Q: What does r2SCAN give for a (001) slab of bcc Fe (#229) (4.3 Å thick) (remark: doubtful: it includes the strain energy of another functional's geometry)?
A: The surface energy γ is 2.49 J/m2.
When Fe (Im-3m) is measured, the mean surface energy is 1.95 J/m² (in ultra high vacuum or helium).

Task: estimate the PET-OMat-S (machine-learned potential) result for a (110) slab of ScVSi$_4$ (#22) (6.2 Å thick).
Answer: surface energy γ 1.69 J/m2

Q: What does PBE give for a (10$\bar{1}$0) slab of PdNi (#166) (6.2 Å thick)?
A: The surface energy γ is 1.62 J/m2.

Task: estimate the PBE result for a (11$\bar{2}$0) slab of Ga$_5$P$_2$As$_3$ (#160) (6.0 Å thick).
Answer: surface energy γ 0.65 J/m2

Q: What does RPBE give for a (0001) slab of 4H-Cu (4.1 Å thick) (remark: doubtful: it includes the strain energy of another functional's geometry)?
A: The surface energy γ is 1.06 J/m2.
Experimentally, Cu (Fm-3m) has a mean surface energy of 1.65 J/m² (solid-vapor).

Q: What does PBE+D3(BJ) give for the (11-20) surface of Ca2Cl3Br (P-6m2) (11.8 Å film) (remark: doubtful: it includes the strain energy of another functional's geometry)?
A: The surface energy γ is 0.22 J/m2.

Q: What does MEAM (force field) give for the (100) surface of Mn2Fe2Co (C2/m) (5.7 Å film)?
A: The surface energy γ is 1.83 J/m2.

Q: What does PET-OMat-S (machine-learned potential) give for the (100) surface of Al2B3N5 (C2) (12.5 Å film)?
A: The surface energy γ is 2.20 J/m2.

Q: What does LDA give for a (100) slab of La$_4$N$_2$S$_3$ (#58) (6.8 Å thick) (remark: doubtful: it includes the strain energy of another functional's geometry)?
A: The surface energy γ is 0.91 J/m2.

Q: What does PBE give for the (11-20) surface of Zn5S3Se2 (R3m) (5.7 Å film) (remark: doubtful: it includes the strain energy of another functional's geometry)?
A: The surface energy γ is 0.35 J/m2.

Q: What does WC give for a (11$\bar{2}$0) slab of HgSnCO (#160) (14.5 Å thick) (remark: doubtful: it includes the strain energy of another functional's geometry)?
A: The surface energy γ is 1.47 J/m2.

Q: What does SevenNet-0 (machine-learned potential) give for a (11$\bar{2}$0) slab of SrLa (#187) (15.4 Å thick)?
A: The surface energy γ is 0.13 J/m2.

Task: estimate the MACE-MPA-0+D3(BJ) (machine-learned potential) result for a (100) slab of InScO$_3$ (#12) (23.0 Å thick).
Answer: surface energy γ 1.20 J/m2

Q: What does r2SCAN give for a (10$\bar{1}$0) slab of Zr$_3$Ru$_3$VSi$_2$ (#189) (5.7 Å thick) (remark: doubtful: it includes the strain energy of another functional's geometry)?
A: The surface energy γ is 2.72 J/m2.

Q: What does PBE give for the (010) surface of InAlGa2P4 (Cm) (4.0 Å film)?
A: The surface energy γ is 0.51 J/m2.

Q: What does PBEsol give for the (11-20) surface of GeSiCSn (R3m) (7.4 Å film)?
A: The surface energy γ is 1.21 J/m2.

Q: What does PBEsol give for a (001) slab of rocksalt SnTe (12.6 Å thick)?
A: The surface energy γ is 0.22 J/m2.

Task: estimate the MACE-MPA-0 (machine-learned potential) result for the (010) surface of Ga (Cmce) (15.3 Å film).
Answer: surface energy γ 0.60 J/m2
As measured, Ga (Cmce) has a mean surface energy of 0.77 J/m² (293 K).

Task: estimate the PET-MAD-S 1.6 (machine-learned potential) result for a (001) slab of Cs$_2$Te (#62) (22.8 Å thick).
Answer: surface energy γ 0.20 J/m2

Q: What does AM05 give for the (010) surface of orthorhombic PtSi (Pnma) (5.5 Å film) (remark: doubtful: it includes the strain energy of another functional's geometry)?
A: The surface energy γ is 1.59 J/m2.

Task: estimate the rVV10 result for a (100) slab of TaSiAs (#129) (8.7 Å thick) (remark: doubtful: it includes the strain energy of another functional's geometry).
Answer: surface energy γ 1.98 J/m2

Task: estimate the PBE result for a (111) slab of bcc K (16.6 Å thick).
Answer: surface energy γ 0.14 J/m2
As measured, K (bcc, Im-3m) has a mean surface energy of 0.149 J/m².

Task: estimate the SevenNet-0 (machine-learned potential) result for a (101) slab of Ta$_2$Si (#140) (9.8 Å thick).
Answer: surface energy γ 2.43 J/m2

Q: What does PBE give for the (010) surface of monoclinic Ga2S3 (Cc) (12.8 Å film) (remark: doubtful: it includes the strain energy of another functional's geometry)?
A: The surface energy γ is 0.48 J/m2.

Task: estimate the PBEsol result for the (110) surface of CsCl-type LiHg (Pm-3m) (4.6 Å film).
Answer: surface energy γ 0.63 J/m2

Task: estimate the r2SCAN result for the (010) surface of Pb3SSe2 (Immm) (12.1 Å film).
Answer: surface energy γ 0.19 J/m2

Task: estimate the r2SCAN result for the (11-20) surface of LiInTe2 (P3m1) (11.3 Å film) (remark: doubtful: it includes the strain energy of another functional's geometry).
Answer: surface energy γ 0.24 J/m2

Q: What does PBE give for the (010) surface of Cu2GeSe3 (Cc) (6.0 Å film)?
A: The surface energy γ is 0.29 J/m2.

Task: estimate the MACE-MPA-0 (machine-learned potential) result for a (001) slab of TiMoN$_2$O$_2$ (#12) (18.9 Å thick).
Answer: surface energy γ 0.23 J/m2

Q: What does vdW-DF2 give for the (100) surface of Sr2LaTaAs4 (C2/m) (14.3 Å film) (remark: doubtful: it includes the strain energy of another functional's geometry)?
A: The surface energy γ is 1.21 J/m2.

Task: estimate the PBE result for a (11$\bar{2}$0) slab of BaSi$_2$ (#191) (6.1 Å thick) (remark: doubtful: it includes the strain energy of another functional's geometry).
Answer: surface energy γ 0.44 J/m2

Task: estimate the revPBE result for a (10$\bar{1}$0) slab of AuAg (#166) (4.2 Å thick) (remark: doubtful: it includes the strain energy of another functional's geometry).
Answer: surface energy γ 0.63 J/m2